Relaxed structures from a DFT study of a free-standing 1.85 nm thick (111) film of ScAl (Pm-3m); 19 atomic layers, both faces Al-terminated

They can include metastable forms, forms that only their symmetry keeps from distorting, and reference structures, such as a clean host or a free molecule. Many lattices were held, and may come from another functional.

A film (10 Al and 9 Sc atoms), relaxed in PBEsol:
19
Lattice="4.7708 0 0 2.3854 4.1317 0 0 0 32.5" pbc="T T F"
Al 0 0 7.716
Sc 2.385 1.377 8.53
Al 4.771 2.754 9.37
Sc 0 0 10.48
Al 2.385 1.377 11.435
Sc 4.771 2.754 12.377
Al 0 0 13.354
Sc 2.385 1.377 14.322
Al 4.771 2.754 15.284
Sc 0 0 16.25
Al 2.385 1.377 17.216
Sc 4.771 2.754 18.178
Al 0 0 19.146
Sc 2.385 1.377 20.123
Al 4.771 2.754 21.065
Sc 0 0 22.02
Al 2.385 1.377 23.13
Sc 4.771 2.754 23.97
Al 0 0 24.784

A film (10 Al and 9 Sc atoms), relaxed in r2SCAN:
19
Lattice="4.7708 0 0 2.3854 4.1317 0 0 0 32.5" pbc="T T F"
Al 0 0 7.64
Sc 2.385 1.377 8.407
Al 4.771 2.754 9.317
Sc 0 0 10.427
Al 2.385 1.377 11.372
Sc 4.771 2.754 12.35
Al 0 0 13.325
Sc 2.385 1.377 14.301
Al 4.771 2.754 15.281
Sc 0 0 16.25
Al 2.385 1.377 17.219
Sc 4.771 2.754 18.199
Al 0 0 19.175
Sc 2.385 1.377 20.15
Al 4.771 2.754 21.128
Sc 0 0 22.073
Al 2.385 1.377 23.183
Sc 4.771 2.754 24.093
Al 0 0 24.86
